At the r²SCAN level, an O atom (bonded to 2 In, 1 Ga and 1 Zn; 2.55 Å from the defect) at an O vacancy (charge +2; the missing O was bonded to 1 In, 1 Ga and 1 Zn; nearest metals Zn at 2.0 Å, In at 2.3 Å, Ga at 2.9 Å, Zn at 3.2 Å and Ga at 3.3 Å) in low-density non-crystalline InGaZnO4 (mass density 4.75 g/cm³) (remark: such values missed their lab check; a learned potential made the glass) shows a ¹⁷O quadrupole coupling constant (C_Q) of -3.63 MHz and a quadrupolar asymmetry parameter η_Q of 0.74.